{"compound": "ordered Bi2Se0.75S0.25", "space_group": "P3m1", "method": "GFN1-xTB (tight binding)", "remark": "doubtful: it relaxed to a cell whose proportions differ from the given one's by over 8%", "minimum optical phonon frequency ω_min at the Γ point (imaginary modes negative) [cm⁻¹]": 29.81}